Calculations on Y10Bi3Sb3 (P-62m) with r²SCAN+rVV10 yield a n(Sb 5s) per atom summed over filled states of 1.5, an E_F-referenced center of mass of the occupied Sb 5s partial DOS of -9.98 eV, a n(Sb 5p) per atom summed over filled states of 3.7 and an E_F-referenced center of mass of the occupied Sb 5p partial DOS of -3.28 eV.